- LaMg4Ag (space group #189): DFT (r2SCAN) shear modulus 20.0 GPa, Young's modulus 52.4 GPa, Poisson ratio 0.31, density 3.90 g/cm³, hydrostatic bulk modulus 45.5 GPa, universal anisotropy index 1.6